| Compound | Case | Theory | Remark | Co 2p3/2 core-level shift with respect to the substrate line [eV] | Initial-state contribution to the substrate-referenced cobalt 2p3/2 binding-energy shift [eV] | Final-state component of the Co 2p3/2 CLS (referenced to the substrate line) [eV] |
|---|---|---|---|---|---|---|
| pristine Co(0001) | surface Co atom (bonded to H and 9 Co, and to Ge of the adsorbate; 0.1 Å above the adsorbate-free surface's top heavy atom; one of 3 alike) beside reacted GeH4 (split into GeH (on Co) and 3 × H (on Co)), surface concentration Γ = 1.19 nm⁻² | r²SCAN ΔSCF on r²SCAN+rVV10 geometries | its lab check passed, but had no case like this; other products may be lower; about the mean of a spin-split line | -0.04 | -0.05 | 0.01 |